Simulation summary

PBEsol+DMFT run on A15 iron, (001)-oriented surface, 5.0 Å film finished: maximum long-time d-shell magnetic moment in the paramagnetic phase = 2.835 μB, largest instantaneous d-shell magnetic moment = 2.938 μB
PBEsol+DMFT run on BaInCrF6 in P3m1, neutral In interstitial, 54-atom cell finished: maximum long-time d-shell magnetic moment in the paramagnetic phase = 3.850 μB, largest instantaneous d-shell magnetic moment = 3.898 μB
PBEsol+DMFT run on RuFeIr3, (001) film, about 10 Å thick (on the ordered crystal's own axes), with Pt for the outermost Ir finished: maximum long-time d-shell magnetic moment in the paramagnetic phase = 1.194 μB, largest instantaneous d-shell magnetic moment = 2.165 μB, mass enhancement factor = 1.632
PBEsol+DMFT run on Co2FeIn in Immm finished: maximum long-time d-shell magnetic moment in the paramagnetic phase = 2.652 μB, largest instantaneous d-shell magnetic moment = 2.833 μB
PBEsol+DMFT run on YNi2GeP in I4mm, Si dopant on a Ge site (Si_Ge), 1 in 5 finished: maximum long-time d-shell magnetic moment in the paramagnetic phase = 0.055 μB, largest instantaneous d-shell magnetic moment = 0.973 μB
PBEsol+DMFT run on Fe3PtAl4 in P4/mmm finished: maximum long-time d-shell magnetic moment in the paramagnetic phase = 0.496 μB, largest instantaneous d-shell magnetic moment = 1.701 μB, mass enhancement factor = 1.575
PBEsol+DMFT run on Ca3RuO6 in R-3 finished: maximum long-time d-shell magnetic moment in the paramagnetic phase = 2.011 μB, largest instantaneous d-shell magnetic moment = 2.419 μB
PBEsol+DMFT run on Co2PdNi2 in I4/mmm, (110)-oriented surface, 5.4 Å film finished: maximum long-time d-shell magnetic moment in the paramagnetic phase = 1.821 μB, largest instantaneous d-shell magnetic moment = 1.950 μB
PBEsol+DMFT run on Ca2MnPd9 in P4/mmm, neutral vacant Pd site (Va_Pd) (site 2 of 4), 24-atom cell finished: maximum long-time d-shell magnetic moment in the paramagnetic phase = 4.059 μB, largest instantaneous d-shell magnetic moment = 4.132 μB
PBEsol+DMFT run on HgFeC4N4S4 in I-4, B dopant on a C site (B_C), 25% B finished: maximum long-time d-shell magnetic moment in the paramagnetic phase = 4.529 μB, largest instantaneous d-shell magnetic moment = 4.577 μB
PBEsol+DMFT run on FeCoNiAl in F-43m finished: maximum long-time d-shell magnetic moment in the paramagnetic phase = 2.503 μB, largest instantaneous d-shell magnetic moment = 2.718 μB
PBEsol+DMFT run on Mn3FeAl4 in P4/mmm finished: maximum long-time d-shell magnetic moment in the paramagnetic phase = 2.104 μB, largest instantaneous d-shell magnetic moment = 2.652 μB